First-principles data

According to r2SCAN meta-GGA, ReSiTa (P-62m, #189) has a shear modulus μ of 127 GPa, a Young's modulus of 330 GPa, a transverse contraction ratio of 0.30, a mass per unit volume of 14.8 g/cm³, a modulus of hydrostatic compression of 274 GPa and an A^U of 0.60.
At the r2SCAN+U level, F6K3Mo (Fm-3m, #225) shows a Mo–F nearest-neighbor distance of 2.05 Å and a K–F nearest-neighbor distance of 2.46 Å.